With AM05, we obtain for SrMgInAg (I4/mmm) (remark: doubtful: it includes the strain energy of another functional's geometry) a formation energy of -0.2 eV per atom.

With PBEsol, we obtain for TlInV2O6 (R3) an electron band mass of 3.15 m₀.

Calculations on GeO4Sn (#109) with PBE yield a lattice constant a of 6.617 Å, a c-axis lattice parameter of 6.150 Å, a mass density of 6.299 g cm⁻³, a nearest-neighbor distance averaged over all atoms of 1.933 Å and a shortest interatomic distance of 1.892 Å.

With PBE, we obtain for AuCu3-type In3Y (111) (10.5 Å thick film) (remark: doubtful: it includes the strain energy of another functional's geometry) a surface energy per unit area of 0.6 J/m2.

Calculations on B on a lattice site (BC) (site 1 of 2) in hexagonal graphite (carbon) (biaxial ε∥ = +3% on (0001), doping level 1/48) with rVV10 yield a lattice constant a of 2.544 Å, a c-axis lattice parameter of 6.787 Å, a doped-site bond distance d_avg, averaged over the 3 nearest neighbours of 1.535 Å and a volumetric strain based on volume per atom of 0.643 %.

Calculations on Ni2Sb2SrTi (11-20) (#160) (6.5 Å thick film) with LDA yield a CBM depth below vacuum of 3.6 eV.

Calculations on a sheet of Ge2SSe (Pmc21) (3 layers) with rev-vdW-DF2 yield a nearest-neighbor distance averaged over all atoms of 2.483 Å, a thickness d from the bottommost to the topmost atom of 13.32 Å and a mean layer spacing of 5.354 Å.

Calculations on a Hf dopant on a Zr site (HfZr) in Ba2O6TiZr (#99) (1 out of 4) with PET-OMat-S (machine-learned potential) yield a substitutional energy of -0.4 eV.

With vdW-DF2, we obtain for the (100) surface of BaZnPF (P4/nmm) (8.3 Å film) a theoretical band-gap energy of 1.3 eV.

With LDA, we obtain for CaCdSe8Y4 (#216) an electron band mass of 0.26 m₀.

Calculations on CHfNZr (010) (#11) (9.7 Å thick film) with SevenNet-0 (machine-learned potential) yield a surface energy per unit area of 2.5 J/m2.

With SevenNet-0 (machine-learned potential), we obtain for Zr2CO (R-3m) a Hill shear modulus of 81.16 GPa, a VRH Young's modulus of 214.0 GPa, an elastic stiffness coefficient c11 of 321.9 GPa, an elastic stiffness coefficient c12 of 147.8 GPa, an elastic stiffness coefficient c13 of 141.5 GPa and an elastic stiffness coefficient c33 of 270.7 GPa.

With PBEsol, we obtain for diamond-cubic Ge (Fd-3m) a lattice constant a of 5.672 Å, a mass density of 5.287 g cm⁻³, a nearest-neighbor distance averaged over all atoms of 2.456 Å and an average distance between Ge and its 4 nearest neighbours of 2.456 Å. Experimentally, it has a = 5.658 Å (diamond, table headed low temperature) and a density of 5.35 g/cm³ (diamond cubic, given as specific gravity).

With PET-OMat-S (machine-learned potential), we obtain for a Si dopant on a Sb site (SiSb) in hexagonal GST225 (1 out of 8) (remark: doubtful: it includes the strain energy of another functional's geometry) a substitutional energy of 0.6 eV.

With LDA, we obtain for IrPd3 (10-10) (#164) (9.4 Å thick film) a near-Fermi-level density of states (DOS, window half-width ≈ 0.2 eV) of 1.705 states/eV per atom.

Calculations on the (010) surface of FeAsS (P21/c) (8.4 Å film) with LDA (remark: doubtful: it includes the strain energy of another functional's geometry) yield a surface energy per unit area of 1.7 J/m2.

Calculations on MoNiP2 (#194) with r2SCAN (remark: doubtful: it includes the strain energy of another functional's geometry) yield a formation energy of -0.6 eV per atom.

Calculations on the (110) surface of GeSe2 (I-42d) (12.9 Å film) with PBEsol yield a CBM depth below vacuum of 4.7 eV.

Calculations on BiIn2 (11-20) (#187) (8.1 Å thick film) with PBE yield a theoretical band-gap energy of 0.0 eV.

With PBEsol, we obtain for Ga substituting for Si (4-fold site) in Si2CGe (P3m1) (1 in 18) a substitutional energy of 0.0 eV.

With PBE+D3(BJ), we obtain for a neutral Cu interstitial in zinc-blende InAs (F-43m) (32-atom cell, In-rich) (remark: doubtful: it includes the strain energy of another functional's geometry) an energy of formation of 1.7 eV.

Calculations on aluminium (Al) with PBE yield a bulk modulus B of 77 GPa. Experimentally, it has a bulk modulus of 72 GPa (298 K).

Calculations on the (0001) surface of Pt2Si3 (P63/mmc) (6.0 Å film) with PBEsol (remark: doubtful) yield a near-Fermi-level density of states (DOS, window half-width ≈ 0.2 eV) of 0.330 states/eV per atom.

With MACE-MPA-0 (machine-learned potential), we obtain for Ge3O8Si (#5) a mixing energy relative to SiO2 and GeO2 in the P41212 structure of 5.099 meV/atom.

Calculations on a thin (100)-oriented layer of zirconium(IV) oxide (ZrO2) (about 7 Å thick, with selenium in place of the outermost oxygen) with HSE06@PBE (remark: doubtful: the step to a band edge, which was taken from another method's bands, may not hold here) yield an IP of 5.8 eV.

With PBE+D3(BJ), we obtain for CsPbI2Cl (P4/mmm) a directionally averaged hole effective mass (harmonic mean) of 0.146 m₀ and a maximum zone-centre phonon frequency ω_max of the modelled cell of 131.3 1/cm.

With rev-vdW-DF2, we obtain for BrGe2P (#31) a lattice constant a of 3.765 Å, a unit cell dimension b of 11.01 Å, a c-axis lattice parameter of 4.520 Å, a mass density of 4.541 g cm⁻³, a nearest-neighbor distance averaged over all atoms of 2.501 Å and a mean layer spacing of 11.01 Å.

Calculations on HfSi4Ti (110) (#22) (6.3 Å thick film) with PBEsol yield an IP of 4.1 eV.

With r2SCAN, we obtain for zinc-blende boron monoarsenide (110) (11.8 Å thick film) an IP of 5.3 eV.

With PBEsol, we obtain for AlCu (11-20) (#166) (9.6 Å thick film) a surface energy per unit area of 1.3 J/m2.

With MACE-MPA-0 (machine-learned potential), we obtain for Al6O12W (#148) a Hill shear modulus of 105.4 GPa, a VRH Young's modulus of 271.0 GPa, an elastic stiffness coefficient c11 of 345.1 GPa, an elastic stiffness coefficient c12 of 119.7 GPa, an elastic stiffness coefficient c13 of 160.4 GPa and an elastic stiffness coefficient c33 of 330.7 GPa.

With HSE06, we obtain for BiSb3Se3Te3 (#8) a theoretical band-gap energy of 0.4 eV.